DFT results

V2Nb2C3Si (P3m1)
functional: r2SCAN
E_f: -0.59 eV atom⁻¹

YNbIr2Sb2 (Pmn21)
functional: LDA
remark: doubtful: it includes the strain energy of another functional's geometry
E_f: -0.71 eV atom⁻¹

PtCo2Rh3Al6 (Cmmm)
functional: r2SCAN
remark: doubtful: it includes the strain energy of another functional's geometry
E_f: -0.94 eV atom⁻¹

Pb4Sn3S7 (R3m)
functional: PET-OMat-S (machine-learned potential)
E_f: -0.50 eV atom⁻¹

Y3Au2Zn (P4/mmm)
functional: WC
remark: doubtful: it includes the strain energy of another functional's geometry
E_f: -0.71 eV atom⁻¹

Ga7P2As3Sb2 (R3m)
functional: SevenNet-0 (machine-learned potential)
E_f: -0.28 eV atom⁻¹

Pb4Sn4S4Te3Se (Cm)
functional: PBEsol
E_f: -0.42 eV atom⁻¹

CdSn5O6 (Pm)
functional: MACE-MPA-0 (machine-learned potential)
remark: doubtful: it includes the strain energy of another functional's geometry
E_f: -1.31 eV atom⁻¹